Q: What does PBEsol give for the (100) surface of Ge₅Si₃C₂ [Imm2, #44] (5.4-Å-thick slab) (remark: doubtful: the cells may differ in a second way, such as a distortion that only some of them made, so their differences needn't come from the stated change)?
A: The surface energy γ is 1.06 J/m².

Task: estimate the r²SCAN result for the (101̄0) surface of Au₅Cu [P6̄2m, #189] (8.5-Å-thick slab).
Answer: surface energy γ 1.09 J/m²

Q: What does LDA give for the (110) surface of MgFeIr₂ [Fm3̄m, #225] (8.5-Å-thick slab) (remark: doubtful: it includes the strain energy of another functional's geometry)?
A: The surface energy γ is 2.59 J/m².

Q: What does PBEsol give for the (010) surface of CaAuIn₂ [Cmcm, #63] (10.8-Å-thick slab)?
A: The surface energy γ is 0.73 J/m².

Task: estimate the LAK result for the (001) surface of MgS₂ [Pa3̄, #205] (9.1-Å-thick slab) (remark: doubtful: it includes the strain energy of another functional's geometry).
Answer: surface energy γ 0.48 J/m²

Q: What does PBEsol give for the (100) surface of CdIn₂GeAs₄ [I4̄2m, #121] (15.1-Å-thick slab)?
A: The surface energy γ is 0.92 J/m².

Q: What does r²SCAN give for the (110) surface of BaCd₂ [Imma, #74] (6.6-Å-thick slab)?
A: The surface energy γ is 0.64 J/m².

Q: What does MACE-MPA-0 (machine-learned potential) give for the (110) surface of Fe2CoPtNi2 [P4mm] (5.5 Å film)?
A: The surface energy γ is 2.16 J/m².

Task: estimate the r²SCAN+SOC result for the (100) surface of Hf3NbCN2 [I4mm] (9.0 Å film) (remark: doubtful: it includes the strain energy of another functional's geometry).
Answer: surface energy γ 1.72 J/m²

Task: estimate the PET-OMAD-S (machine-learned potential) result for the (110) surface of Zr₅Ru [P4/mmm, #123] (9.2-Å-thick slab).
Answer: surface energy γ 1.49 J/m²

Task: estimate the r²SCAN+SOC result for the (110) surface of La₅PtZn₄ [P4/mmm, #123] (10.5-Å-thick slab) (remark: doubtful: it includes the strain energy of another functional's geometry).
Answer: surface energy γ 0.81 J/m²

Task: estimate the HSE06 result for the (110) surface of Ti2Se [C2/m] (9.8 Å film) (remark: doubtful: it includes the strain energy of another functional's geometry).
Answer: surface energy γ 1.47 J/m²

Q: What does MS-PBEl give for the (001) surface of RuRh₂ [I4/mmm, #139] (5.7-Å-thick slab) (remark: doubtful: it includes the strain energy of another functional's geometry)?
A: The surface energy γ is 2.51 J/m².

Q: What does r²SCAN give for the (110) surface of TaCu₅ [P4/mmm, #123] (3.8-Å-thick slab)?
A: The surface energy γ is 1.93 J/m².

Q: What does SevenNet-l3i5 (machine-learned potential) give for the (010) surface of CsNa₂F₃ [Immm, #71] (9.1-Å-thick slab)?
A: The surface energy γ is 0.27 J/m².

Q: What does r²SCAN give for the (110) surface of TiMnPtAl [F4̄3m, #216] (6.3-Å-thick slab)?
A: The surface energy γ is 1.62 J/m².

Task: estimate the rVV10+SOC result for the (100) surface of RuFeSi [Cmcm] (7.6 Å film) (remark: doubtful: it includes the strain energy of another functional's geometry).
Answer: surface energy γ 2.48 J/m²

Q: What does PBEsol give for the (001) surface of Ba₂Cu₄Zn₅ [C2/m, #12] (6.2-Å-thick slab)?
A: The surface energy γ is 0.83 J/m².

Task: estimate the r²SCAN+SOC result for the (110) surface of CaMgYZn [P4mm] (5.0 Å film) (remark: doubtful: it includes the strain energy of another functional's geometry).
Answer: surface energy γ 0.81 J/m²

Q: What does HSE06 give for the (100) surface of NbIr [Pmma, #51] (13.7-Å-thick slab) (remark: doubtful: it includes the strain energy of another functional's geometry)?
A: The surface energy γ is 2.25 J/m².

Task: estimate the PBEsol result for the (11-20) surface of BaPt [P63/mmc] (5.0 Å film).
Answer: surface energy γ 0.57 J/m²

Task: estimate the r²SCAN+SOC result for the (101̄0) surface of La₃AuAl₃Si₂ [P6̄2m, #189] (12.5-Å-thick slab) (remark: doubtful: it includes the strain energy of another functional's geometry).
Answer: surface energy γ 0.89 J/m²

Task: estimate the LDA result for the (001) surface of IrRh₈ [I4/mmm, #139] (3.8-Å-thick slab) (remark: doubtful: it includes the strain energy of another functional's geometry).
Answer: surface energy γ 3.22 J/m²

Task: estimate the PET-OMAD-S (machine-learned potential) result for the (100) surface of Ca₂Mg₅Y [I4/mmm, #139] (5.3-Å-thick slab).
Answer: surface energy γ 0.64 J/m²